polar Pca2₁ phase of Hf0.5Zr0.5O2 with 12.5 cat.% Ce, (111) film at 0% biaxial strain, one quasi-random Hf14Zr14Ce4O64 cell, uniform polarization reversal with the polar and spacer layers swapping roles by GGA-PBEsol (remark: not checked against measurements) → switching barrier Eb 35.8 meV per formula unit, energy of the switched state referenced to the as-built state, dopants staying on the same sites 4.7 meV per formula unit, Psp (half the switching charge along c) 48.0 μC/cm2
substitutional Ru on the B site (Ru_B) in freestanding monolayer h-BN by rev-vdW-DF2 → favoured charge state q for EF in the middle of the gap 0.00 e
elementary step O2* → 2 O* on HfN(100) with mixed Hf/N termination by harmonic transition-state theory on r2SCAN+rVV10//rev-vdW-DF2 (remark: the same calculation in rev-vdW-DF2 missed its lab check on barriers; no saddle was found on the path) → lg(k_fwd/s⁻¹) at 200 °C 13.0, lg(k_fwd/s⁻¹) at 300 °C 13.1, lg(k_fwd/s⁻¹) at 400 °C 13.1, log10 of the reverse rate constant in s⁻¹ at 300 °C, per site at unit coverages -17.2, log10 of the fraction of gas-phase collisions with the surface that lead to reaction at 300 °C 0.0
gaseous Al(CF3)Cl2, name: dichloro(trifluoromethyl)aluminium by binary-encounter-Bethe (BEB) theory on G0W0 levels//ωB97X-D3(BJ) (remark: not checked against measurements) → electron collisional ionisation rate coefficient in a Maxwellian plasma with kT_e = 2 eV 1.1e-16 m³/s, electron collisional ionisation rate coefficient in a Maxwellian plasma with kT_e = 3 eV 1.4e-15 m³/s, electron collisional ionisation rate coefficient in a Maxwellian plasma with kT_e = 5 eV 1.2e-14 m³/s, electron collisional ionisation rate coefficient in a Maxwellian plasma with kT_e = 10 eV 7.7e-14 m³/s
amorphous In-Ga oxide (In:Ga = 2:1), O atom (bonded to 3 In; 3.93 Å from the defect) at interstitial H (charge -1; as H on metal; nearest metals In at 1.8 Å, In at 2.0 Å, In at 2.1 Å, Ga at 3.2 Å and In at 3.5 Å) by LAK on r2SCAN geometries (remark: such values missed their lab check; a learned potential made the glass; usually not the lowest form at this charge) → ¹⁷O quadrupole coupling constant (C_Q) 4.82 MHz
a free-standing (011) film of 6 cation layers cut from polar orthorhombic (Pca21) HfO2, polar axis c, with 3 H2O taken up on each face and 1 × (H⁺ taken off on the positive face and H⁺ added on the negative face) per 37 Å² cell by one-shot HSE06 on r2SCAN+rVV10 orbitals and geometries (remark: not checked against measurements; the bare film is only metastable) → H2O adsorption energy per cell relative to the bare film (negative = favorable) -8.702 eV
surface reaction CHCO_ads → CHC_ads + O_ads on single-crystal Ir(100) by r2SCAN+rVV10//rev-vdW-DF2 (remark: the same calculation in rev-vdW-DF2 missed its lab check) → intrinsic activation energy of the surface step, from the adsorbed reactant 1.57 eV
cubic AlSc (Pm-3m), freestanding 1.18 nm (100) film, 7 atomic layers, both faces Al-terminated, 300 K, current along [010] by r2SCAN meta-GGA (remark: not checked against measurements) → width-normalised Sharvin conductance GSh/W 5.38 G₀/nm, ballistic electrical conductance divided by cross-section area 0.353 ×10¹⁵ S/m², Sharvin conductance per unit area relative to the bulk value 0.931, (σ/τ)/(σ/τ)_bulk at equal constant τ 1.05
gas-phase proton-transfer reaction SnCl2F2 + HF → SnClF3 + HCl by transition-state theory with Eckart tunneling on PBE0-D3(BJ)//ωB97X-D3(BJ) (remark: the same calculation in ωB97M-V missed its lab check on rates) → log10 of the high-pressure-limit rate constant (cm³ molecule⁻¹ s⁻¹) at 100 °C -20.0, log10 of the high-pressure-limit rate constant (cm³ molecule⁻¹ s⁻¹) at 200 °C -18.6, log10 of the high-pressure-limit rate constant (cm³ molecule⁻¹ s⁻¹) at 300 °C -17.6, log10 of the high-pressure-limit rate constant (cm³ molecule⁻¹ s⁻¹) at 400 °C -16.9
ZrO2 on Si(001) with an interfacial SiO2 layer, added O atom (bonded to 3 Zr at 2.03 to 2.30 Å; 3.2 Å into the amorphous ZrO2 from the SiO2/ZrO2 interface nearest the channel's lower face) at interstitial O (charge -2; 3.2 Å into the amorphous ZrO2 from the SiO2/ZrO2 interface nearest the channel's lower face) in a stack by HSE06 ΔSCF (remark: atoms' shifts narrowly missed their lab check; one small model of the interface; includes a wider rearrangement of the stack; includes this model's interface dipole) → O 1s core-level shift (CLS) referenced to the mean binding energy within the a-SiO2 on the channel's upper side in the absence of the defect -1.99 eV
Al(CH3)3(ads) → Al(CH3)2(ads) + CH3(ads) on Mo(110) at an acac precoverage of 2.3 nm⁻², 1.75 nm² cell, acac: acetylacetonate by harmonic transition-state theory on RPBE//rev-vdW-DF2 (remark: the layer has a lower arrangement that the search missed; may be too fast, as any rise to the separated fragments isn't counted) → log10 of the reactive sticking probability at 300 °C, assuming no blocking by the layer -16.7
bixbyite In2O3 (Ia-3), Ag on In's site, on the In site with 6 O neighbours at a mean 2.19 Å, net spin 0 μB at charge 0 and 1 μB at charge -1 by HSE06 + one-dimensional multiphonon theory (remark: depends on where the coupling is taken; such values missed their lab check badly, and real capture can be far faster) → direct multiphonon-emission cross section for conduction-band electron capture at 300 K, q = 0 1.5e-19 cm², direct multiphonon-emission cross section for conduction-band electron capture at 150 K, q = 0 1.7e-19 cm², direct multiphonon-emission cross section for conduction-band electron capture at 450 K, q = 0 1.3e-19 cm², electron capture coefficient Cn at 300 K by direct multiphonon capture, initial charge state 0 3.6e-12 cm³/s, apparent activation energy for thermally activated electron capture, from σn(T) near 300 K, capture at charge 0 -0.01 eV
clean (111) surface of Cu2O, surface Cu atom (bonded to O, and to N of the adsorbate; 0.4 Å below the adsorbate-free surface's top heavy atom) beside reacted SiH3(NiPr2) (split into C6H16NSi (on Cu and O) and H (on Cu)), coverage 0.81 per nm² by HSE06 ΔSCF on r2SCAN+rVV10 geometries (remark: its lab check passed, but had no case like this; another termination may be more stable; the surface is metastable, as it has a lower form; includes a rearrangement of the slab; its calibration, in a metal, may not carry over; other products may be lower; less sure for a transition metal in a compound) → BE(Cu 2p3/2) relative to E_vac of the surface prior to adsorption (single-line experimental calibration) 938.02 eV
nickel volume diffusion in crystalline fcc rhodium by GGA-PBEsol (remark: the same calculation in r2SCAN missed its lab check) → sum of migration energy and any defect formation energy 3.77 eV
gas-phase reaction Hf(CH3O)3Cp + SiH(OSiH3)3 → Hf(Si(OSiH3)3)(CH3O)3 + CpH, second reactant: a molecular model of a hydride; surface modeled: silica by ωB97M-V//ωB97X-D3(BJ) (remark: not checked against measurements; another of the model's groups binds in the highest saddle, which may lie too low) → Δ‡H at 298 K (singlet PES, referenced to separated reactants) 230.0 kJ/mol
zinc-blende SiGe, Ag-for-Si substitution, an ordered alloy, charge +1, spin 1, about Cs symmetry, nucleus: Si with 4 Ge at 2.37 to 2.40 Å, 4.72 Å from the atom with the most spin, mean of 2 alike by HSE06 hybrid DFT → net unpaired spin inside the atomic Voronoi polyhedron 0.036 electrons, site-projected net spin of s character (PAW sphere) 0.001 electrons, net p-electron spin within the atom's projector augmented-wave sphere 0.010 electrons, d-projected spin magnetization within the atom's PAW sphere 0.003 electrons
fluorinated anatase TiO2(001) with 4.7 terminal F per nm², etch step *TiF + HCl(g) → *TiF-Cl + H (on 1 O) (HCl splitting its H-Cl bond), 1.28 nm² cell by rev-vdW-DF2//r2SCAN+rVV10 (remark: not checked against measurements; a higher saddle may lie on the way; the saddle covers only a later part of the step) → reaction barrier with respect to the adsorbed reactant 0.33 eV, relative energy of the transition state, with the separated reactants as zero 0.01 eV, Ea,overall (largest rise from any state to a later one) 0.33 eV
amorphous In-Ga oxide (In:Ga = 1:5), 12 In atoms, defect-free, quenched sample 4 by r2SCAN meta-GGA (remark: not checked against measurements; a learned potential made the glass) → atom-to-atom spread (1σ) of the initial-state In 1s shift 0.37 eV, minimum initial-state In 1s binding energy shift relative to the mean -0.66 eV, maximum ΔEB(In 1s) (initial-state, relative to the atoms' mean) 0.67 eV
β-Si3N4(0001) with 6.0 F and 6.0 NH per nm², etch step (*N)SiF3 + H(g) → *N• + SiHF3(g) (H• breaking the last Si-N back bond, from the Si side; once the site has reacted with 2 HF), 1.50 nm² cell by HSE06-D3(BJ)//r2SCAN+rVV10 (remark: one edge is a state of the slab's back) → bottom of the slab's unoccupied states relative to vacuum at the end of the step, with any evolved gas removed -4.76 eV
amorphous In-Ga-Zn oxide (In:Ga:Zn = 3:1:1), Zn atom (bonded to 4 O; 3.69 Å from the defect) at an O vacancy holding one H (charge -1; as H on metal; the missing O was bonded to 2 In and 2 Zn; nearest metals Zn at 1.8 Å, Zn at 1.9 Å, In at 2.1 Å, In at 2.6 Å and Zn at 3.7 Å) by LAK on r2SCAN geometries (remark: such values missed their lab check; a learned potential made the glass; it may ionize in a larger cell; metals trap two of the electrons, and in HSE06 such forms are almost never as stable as charge +1) → QCC C_Q for Zn-67 -28.8 MHz
gaseous MoO2ClBr, name: bromochlorodioxomolybdenum by binary-encounter-Bethe (BEB) theory on G0W0 levels//ωB97X-D3(BJ) (remark: not checked against measurements) → electron collisional ionisation rate coefficient in a Maxwellian plasma with kT_e = 2 eV 2e-16 m³/s, electron collisional ionisation rate coefficient in a Maxwellian plasma with kT_e = 3 eV 2.1e-15 m³/s, electron collisional ionisation rate coefficient in a Maxwellian plasma with kT_e = 5 eV 1.6e-14 m³/s, electron collisional ionisation rate coefficient in a Maxwellian plasma with kT_e = 10 eV 9.1e-14 m³/s
a free-standing (-111) film of 6 cation layers cut from monoclinic (P21/c) Hf0.5Zr0.5O2, Hf and Zr in alternate planes, with 2 H2O taken up on each face, doped with 1 Si for Hf per 44 Å² cell, dopants in the second cation layer at the face with the higher vacuum level before doping by r2SCAN+rVV10 (remark: not checked against measurements; sensitive to the arrangement of H) → change in vacuum level difference upon doping (initially higher-E_vac face minus initially lower-E_vac face) -0.67 eV
Ti-doped InP (F-43m, 6.1×10²⁰ cm⁻³, 3.12% of In sites substituted), periodic array of neutral dopants, at the undoped r2SCAN+rVV10 lattice, site symmetry -42m, no spin-orbit coupling by LAK on r2SCAN geometries (remark: not checked against measurements; another form is close in energy, and other methods may prefer it; other states lie between the host-like edges) → calculated doping-induced band gap change between the host-like band edges 0.140 eV
wurtzite AlN (P63mc), C on N's site next to a vacancy of N, charge +2, Cs symmetry, local vibrational mode: the only one by HSE06 at r2SCAN's lattice (remark: may lie within the host's longitudinal optical band) → ω_harm 928 cm^-1